Li₂CdSiO₄ in Pnma, orthorhombic | r2SCAN | ΔE(VB1–VB2): 0.00 eV